DFT results

We ran DFT-LDA on KLaMg2O4 [P4/mmm] and found that its calculated smallest direct gap is 1.213 eV. When zinc-blende ZnS [F-43m] is calculated with B3LYP, the calculated smallest direct gap is 3.752 eV. In the lab, it shows a band gap of 3.6 eV (β, 0 K). We ran HSE06@PBE on a sheet of SnSSe (biaxially strained in plane by +2.4%) and found that its calculated smallest direct gap is 2.151 eV. When Zr3HfO8 [I-42m] is calculated with optB86b-vdW, the calculated smallest direct gap is 4.213 eV. When ScInN2 [P3m1] is calculated with GW (G0W0 from PBE), the calculated smallest direct gap is 2.037 eV. We ran DFT (PBE) on Ca4CSI2 [C2/m] and found that its calculated smallest direct gap is 0.932 eV. When AlLaO3 [P6_3/mmc] is calculated with DFT (PBE), the calculated smallest direct gap is 3.486 eV. Measurements on AlLaO3 (perovskite, R-3c) find a band gap of 5.6 eV. When Al2GaPAs2 [P3m1] (uniaxial [0001] strain of +1%) is calculated with HSE06@PBE, the calculated smallest direct gap is 2.161 eV. We ran HSE06 hybrid DFT on NaAsSeTe [P3m1] (same cell size and shape as NaSbSeTe) and found that its calculated smallest direct gap is 0.711 eV. We ran HSE06@PBE on AlGaInP3 [P3m1] ((11-20)-plane biaxial strain: +1.5%) and found that its calculated smallest direct gap is 1.855 eV. When W2ZnMgO8 [P2] (uniaxial [001] strain of +0.5%) is calculated with DFT (PBE), the calculated smallest direct gap is 3.174 eV. When Ag2BaS2 [P-3m1] is calculated with GW (G0W0 from PBE), the calculated smallest direct gap is 1.642 eV.